Computed values

formula & space group & system & theory & remark & result \\
\hline
amorphous GaZnO_x (Ga/Zn = 2/1) & - & metal atom (of those within 4 Å) whose 1s level changes most at an O vacancy (charge +2) & r2SCAN ΔSCF & not checked against measurements; a learned potential made the glass; without the cell's charged background, about 0.2 eV higher per unit of positive charge; some sites include a lasting rearrangement of the glass & Zn 2p BE shift vs. the defect-free film's Zn mean (average of the 7 sites with 3 O as bonded neighbors) 0.65 eV; Zn 2p BE shift vs. the defect-free film's Zn mean (average of the 4 sites with 4 O as bonded neighbors) 0.41 eV \\
amorphous In-Zn oxide (In:Zn = 1:2) & - & Zn atom (with a share of the trapped electrons; neighbours O at 1.92 and 1.98 Å; nearest metal Zn at 2.40 Å; 2.07 Å from the defect) at an O vacancy holding one H (charge -1; as H on metal; the missing O was bonded to 1 In and 3 Zn; nearest metals Zn at 1.9 Å, Zn at 2.1 Å, In at 2.3 Å, Zn at 2.4 Å and Zn at 2.8 Å) & HSE06 ΔSCF on r2SCAN geometries & not checked against measurements; a learned potential made the glass; it may ionize in a larger cell; metals trap two of the electrons, and in HSE06 such forms are almost never as stable as charge +1; without the cell's charged background, about 0.2 eV higher per unit of positive charge & Zn 2p BE shift vs. mean Zn BE of the defect-free film -0.14 eV \\
amorphous GaZnO_x (Ga/Zn = 1/5) & - & Zn atom (with a share of the trapped electrons; neighbours O at 1.93 and 1.96 Å; H at 2.05 Å; nearest metal Zn at 2.35 Å; 1.82 Å from the defect) at an O vacancy with one H 2.6 Å away (charge -1; as H on metal; the missing O was bonded to 1 Ga and 2 Zn; the metals nearest to the vacant site are Zn at 1.4 Å, Zn at 1.5 Å, Zn at 1.8 Å, Ga at 2.5 Å and Zn at 2.9 Å) & LAK ΔSCF on r2SCAN geometries & not checked against measurements; a learned potential made the glass; it may ionize in a larger cell; metals trap two of the electrons, and in HSE06 such forms are almost never as stable as charge +1; without the cell's charged background, about 0.2 eV higher per unit of positive charge & Zn 2p BE shift vs. mean Zn BE of the defect-free film 0.24 eV \\
gallium phosphide & - & Zn-vacancy pair (ZnGa–VP), charge 0, atom: Zn with 3 P at 2.29 Å, part of the defect & HSE06 ΔSCF on r2SCAN geometries & such values missed their lab check, which had only other elements; one k-point can split like atoms by about 0.3 eV & Zn 2p BE shift referenced to the zinc-on-gallium defect with charge -1 0.91 eV \\
amorphous In-Ga-Zn oxide (In:Ga:Zn = 2:3:1) & - & Zn atom (neighbours O at 2.03, 2.08, 2.11, 2.12 and 2.14 Å; nearest metal Ga at 2.92 Å), defect-free, quenched sample 7 & LAK ΔSCF on r2SCAN geometries & not checked against measurements; a learned potential made the glass & Zn 2p BE shift vs. mean Zn BE of the defect-free film 0.10 eV \\
amorphous In-Ga-Zn oxide (In:Ga:Zn = 1:1:4) & - & Zn atom (neighbours O at 1.94 and 1.95 Å; H at 1.75 Å; nearest metal Zn at 2.67 Å; 1.56 Å from the defect) at an O vacancy holding one H (charge -1; as H on metal; the missing O was bonded to 1 In and 2 Zn; nearest metals Zn at 1.6 Å, Zn at 1.8 Å, In at 1.8 Å, In at 2.8 Å and Zn at 2.8 Å) & HSE06 ΔSCF on r2SCAN geometries & not checked against measurements; a learned potential made the glass; metals trap two of the electrons, and in HSE06 such forms are almost never as stable as charge +1; without the cell's charged background, about 0.2 eV higher per unit of positive charge & Zn 2p BE shift vs. mean Zn BE of the defect-free film 0.42 eV \\
β-gallium oxide & - & Zn-vacancy pair (ZnGa–VO), charge +1, on the O site with 3 Ga at 1.84 to 1.94 Å and the Ga site with 4 O at 1.84 to 1.87 Å, atom: Zn with 3 O at 1.84 to 1.86 Å, part of the defect & r2SCAN ΔSCF & such values missed their lab check, which had only other elements & Zn 2p BE shift referenced to the zinc-on-gallium defect with charge -1 1.69 eV; initial-state term of ΔE$_{B}$(Zn 2p) (reference: Zn on the Ga site, defect charge -1) 2.16 eV; final-state component of the Zn 2p CLS (vs. Zn_Ga with q = -1) -0.47 eV \\
amorphous InGaZn$_{4}$O$_{7}$ capped with amorphous HfO$_{2}$ & - & Zn atom (bonded to 4 O at 1.91 to 2.07 Å; 2.3 Å from the defect's centre; 1.5 Å into the amorphous HfO2 from the interface) at an O vacancy (charge +2; 3.1 Å into the amorphous HfO2 from the interface) in a stack & PBEsol ΔSCF on HSE06 geometries & atoms' shifts narrowly missed their lab check; one small model of the interface; includes a wider rearrangement of the stack; includes this model's interface dipole & core-level shift (CLS) of Zn 2p from its mean binding energy inside the pristine (defect-free) amorphous InGaZn$_{4}$O$_{7}$ 0.27 eV; zinc 2p chemical shift excluding final-state screening, referred to the average photoemission line inside the amorphous InGaZn$_{4}$O$_{7}$ film without the defect 0.28 eV; final-state term in ΔE$_{B}$(Zn 2p), taking the interior mean of the defect-free amorphous InGaZn$_{4}$O$_{7}$ as zero -0.01 eV \\
amorphous GaZnO_x (Ga/Zn = 5/1) & - & Zn atom (neighbours O at 1.88, 1.95, 2.00 and 2.07 Å; nearest metal Ga at 2.98 Å; 2.33 Å from the defect) at interstitial H (charge +1; as a hydroxyl; nearest metals Ga at 2.3 Å, Zn at 2.3 Å, Ga at 2.6 Å, Ga at 2.7 Å and Ga at 2.8 Å) & LAK ΔSCF on r2SCAN geometries & not checked against measurements; a learned potential made the glass; includes a lasting rearrangement of the glass; without the cell's charged background, about 0.2 eV higher per unit of positive charge & Zn 2p BE shift vs. mean Zn BE of the defect-free film -0.05 eV \\
amorphous In-Ga-Zn oxide (In:Ga:Zn = 1:3:6) & - & Zn atom (neighbours O at 1.81, 1.89 and 2.01 Å; nearest metal Zn at 2.70 Å; 2.38 Å from the defect) at an O vacancy (charge +2; the missing O was bonded to 4 Zn; nearest metals Zn at 2.4 Å, Zn at 2.8 Å, Zn at 3.0 Å, Zn at 3.1 Å and Ga at 3.6 Å) & r2SCAN ΔSCF & not checked against measurements; a learned potential made the glass; includes a lasting rearrangement of the glass; without the cell's charged background, about 0.2 eV higher per unit of positive charge & Zn 2p BE shift vs. mean Zn BE of the defect-free film 1.35 eV \\
zinc-blende ZnS & F$\bar{4}$3m & vacancy-vacancy pair (VS–VS), charge -2, atom: Zn with 2 S at 2.41 to 2.52 Å and 2 Zn at 2.56 to 2.58 Å, 2.2 Å from the defect & PBEsol ΔSCF on r2SCAN geometries & such values missed their lab check, which had only other elements & change in zinc 2p binding energy from its perfect-crystal value -1.04 eV \\
amorphous InGaZnO_x (In/Ga/Zn molar ratio 1/4/1) & - & Zn atom (neighbours O at 1.88, 1.97, 1.98 and 2.10 Å; nearest metal Ga at 2.86 Å), melt-quench model no. 3, without defects & HSE06 ΔSCF on r2SCAN geometries & not checked against measurements; a learned potential made the glass & Zn 2p BE shift vs. mean Zn BE of the defect-free film -0.10 eV \\